Computed values

| formula | symmetry | system | functional | remark | electron affinity [eV] | measured |
|---|---|---|---|---|---|---|
| (001)-oriented ordered Hf0.5Ti0.5O2 surface | P2/c | 7.7 Å thick film | HSE06 | - | 3.24 | - |
| Ge2SbInS5 | P3m1 | two-dimensional crystal, 1-layer-thick film | r²SCAN+SOC | doubtful | 4.65 | - |
| (11-20)-oriented Mg2CdZnO4 surface | P3m1 | 6.6 Å thick film | PBE+D3 | - | 4.00 | - |
| (100)-oriented ordered Sc0.6Al0.4N surface | C2/m | 3.5 Å thick film | PBE | - | 3.93 | - |
| (0001)-oriented SnO2 surface | P3_121 | 8.3 Å thick film | r²SCAN | - | 5.44 | SnO2 (P42/mnm): electron affinity 4.3 eV |
| HAlO2 | Cmc21 | sheet, 1 layer | HSE06@PBE | - | 1.12 | - |
| (010)-oriented YCN surface | C2/m | 9.3 Å thick film | r²SCAN | - | 2.36 | - |
| (11-20)-oriented ZnHgSSe surface | P3m1 | 8.3 Å thick film | HSE06 | - | 4.23 | - |
| (001)-oriented scheelite-type HfGeO4 surface | - | 10.5 Å thick film | PBEsol | - | 3.99 | - |
| (11-20)-oriented ordered CdS0.2Te0.8 surface | R3m | 8.9 Å thick film | PBE | - | 3.42 | - |
| MoSSe | P-3m1 | sheet, 4 layers | HSE06@PBE | - | 3.47 | - |
| (010)-oriented ordered Ag2Se0.5Te0.5 surface | Pc | 8.7 Å thick film | r²SCAN | - | 4.19 | - |
| (010)-oriented ordered Hf0.5Zr0.5O2 surface | Pc | 10.1 Å thick film | LDA | - | 3.79 | - |
| (11-20)-oriented AgGaNBr surface | R3m | 5.0 Å thick film | HSE06 | - | 4.46 | - |
| Cu2InAlO4 | P-3m1 | (10-10) surface, 13.3 Å film | PBE+D3(BJ) | - | 4.39 | - |
| low quartz (SiO2) | - | (0001)-oriented surface, 7.4 Å thick film | PBEsol | - | 4.84 | SiO2 (amorphous): electron affinity 0.9 eV (300 K, approximate) |
| ordered GaSe0.5S0.5 | R3m | two-dimensional crystal, 2 monolayers | LDA | doubtful | 3.75 | - |
| ferroelectric LiNbO3 | R3c | (11-20) surface, 5.1 Å film | PBE | - | 2.81 | LiNbO3 (R3c): electron affinity 1.5 eV |
| (010)-oriented ScIn2AlN4 surface | Cm | 6.8 Å thick film | PBE | - | 3.54 | - |
| ordered AlSe0.5S0.5 | R3m | two-dimensional crystal, 2 monolayers | r²SCAN+D4 | - | 4.02 | - |
| (10-10)-oriented ordered ZnS0.5Se0.5 surface | P6_3mc | 6.8 Å thick film | PBE | - | 3.90 | - |
| YSc2InN4 | I-4m2 | (100) surface, 11.6 Å film | r²SCAN | - | 2.48 | - |
| (111)-oriented alpha-Sn surface | Fd-3m | H-capped slab of thickness 11.3 Å | r²SCAN | - | 4.39 | - |
| ordered Cd0.5Zn0.5Te | - | (11-20)-oriented film, parent-cubic {110} orientation, with a thickness of about 9 Å | PBE | - | 3.59 | - |
| wurtzite AlAs | P63mc | (10-10) surface, 10.4 Å film | rev-vdW-DF2 | - | 3.89 | AlAs (F-43m): electron affinity 3.5 eV (approximate value) |
| BN | Fmm2 | two-dimensional crystal, 5 monolayers | rev-vdW-DF2 | doubtful | 2.27 | BN (cubic, F-43m): electron affinity -0.3 eV |
| In2GaAlP4 | P3m1 | (11-20) surface, 6.1 Å film | HSE06@PBE | - | 4.16 | - |
| (100)-oriented alpha-PbO2-type GeO2 surface | - | 4.4 Å thick film | PBE+D3 | - | 5.94 | - |
| SnGeSSe | Pmc2_1 | two-dimensional crystal, 4 monolayers | LDA | doubtful | 4.46 | - |
| AgAsO2 | C2 | (001) surface, 6.3 Å film | r²SCAN | - | 2.64 | - |
| (100)-oriented CsCNS surface | Pnma | 7.9 Å thick film | PBEsol | - | 1.29 | - |
| (11-20)-oriented InGaPSb surface | R3m | 6.4 Å thick film | PBE | - | 4.65 | - |